Calculated properties

When Ca2AlO3Cl (P4/nmm, tetragonal) is calculated with r²SCAN+rVV10, the mean atoms-in-molecules (AIM) basin volume for Ca is 11.6 Å^3, the mean atoms-in-molecules (AIM) basin volume for Al is 3.3 Å^3, the mean atoms-in-molecules (AIM) basin volume for O is 13.6 Å^3 and the mean atoms-in-molecules (AIM) basin volume for Cl is 26.8 Å^3.
When Na2VSiO4(CO3) (P2_1/m, monoclinic) is calculated with r²SCAN+U, the mean atoms-in-molecules (AIM) basin volume for Na is 9.0 Å^3, the mean atoms-in-molecules (AIM) basin volume for V is 7.0 Å^3, the mean atoms-in-molecules (AIM) basin volume for Si is 2.8 Å^3, the mean atoms-in-molecules (AIM) basin volume for C is 3.4 Å^3 and the mean atoms-in-molecules (AIM) basin volume for O is 16.8 Å^3.